LiInAuSn [#216] by PBEsol → DOS near EF (about ±0.2 eV) 0.449 states/eV per atom, C11 66.95 GPa, C12 67.03 GPa, C44 3.84 GPa
HfTiTe4, freestanding sheet by PBEsol → DOS near EF (about ±0.2 eV) 0.402 states/eV per atom, mean in-plane stiffness (2D Young's modulus) 44.21 N/m
Ti2MoN3 [P-3m1], at 10 GPa by PBE → DOS near EF (about ±0.2 eV) 0.485 states/eV per atom
Ag2CuAl [P4/mmm], at 16 GPa by PBE → DOS near EF (about ±0.2 eV) 0.272 states/eV per atom, average vF 11.18 10⁵ m/s
K2WAgBr6 [#225], under 4 GPa by PBE → DOS near EF (about ±0.2 eV) 1.053 states/eV per atom
HfTiV2Si4 [#47] by PBE → DOS near EF (about ±0.2 eV) 0.574 states/eV per atom
Ni4SiGe [P-6m2] by optB86b-vdW → DOS near EF (about ±0.2 eV) 0.572 states/eV per atom
Sc2SeTe2 [#166] by PBE → DOS near EF (about ±0.2 eV) 0.114 states/eV per atom